[HSE06 with spin-orbit coupling] Ca3MgTe4 (space group I4/mmm, #139): calculated electronic band gap = 1.33 eV